crystal  space group  functional  remark  ⟨ε∞⟩  directionally averaged long-wavelength refractive index
Cd2HgMgTe4  Pmm2  DFT (PBEsol)  doubtful  9.185  3.031